Simulation summary

We ran DFT-r2SCAN on SiC in F-43m (in shear on (110) along [1-10], other stresses relaxed) and found that its small-strain shear modulus is 141 GPa.
When Ta diffusion by exchange with a vacancy in Ti$_{2}$AlN in P6$_{3}$/mmc (replacing aluminum, with an aluminum-site vacancy as its partner) is calculated with DFT-r2SCAN (remark: this method missed its lab check), the activation energy of diffusion at a fixed vacancy concentration is 1.02 eV.